formula	symmetry	system	functional	remark	result
rhombohedral lanthanum aluminum oxide	-	Rh-on-La substitution	HSE06	-	closest rhodium–oxygen distance, charge state +3 1.78 Å; displacement of Rh from the lattice site in charge state +3 0.89 Å; closest rhodium–oxygen distance, charge state +2 1.76 Å; displacement of Rh from the lattice site in charge state +2 0.87 Å; closest rhodium–oxygen distance, charge state 0 1.91 Å; displacement of Rh from the lattice site in charge state 0 0.98 Å
rhombohedral barium titanium oxide	-	Rh-on-Ba substitution	DD-RSH-CAM	-	closest rhodium–oxygen distance, charge state 0 1.99 Å; displacement of Rh from the lattice site in charge state 0 1.40 Å; closest rhodium–oxygen distance, charge state -1 2.06 Å; displacement of Rh from the lattice site in charge state -1 1.63 Å
ceria (cerium(IV) oxide)	-	Rh-on-Ce substitution	DD-RSH-CAM	-	closest rhodium–oxygen distance, charge state +4 1.92 Å; displacement of Rh from the lattice site in charge state +4 0.45 Å; closest rhodium–oxygen distance, charge state -1 1.88 Å; displacement of Rh from the lattice site in charge state -1 1.12 Å; closest rhodium–oxygen distance, charge state -2 1.97 Å; displacement of Rh from the lattice site in charge state -2 1.16 Å
HfO2	P42/nmc	Rh on Hf's site	HSE06	this charge state isn't settled	closest rhodium–oxygen distance, charge state -3 1.99 Å; displacement of Rh from the lattice site in charge state -3 1.18 Å